Simulation summary

According to r2SCAN+rVV10, La<sub>2</sub>ScSi<sub>2</sub>(3 0 1) surface in P4/mbm has a surface energy γ of 1.34 J/m^2.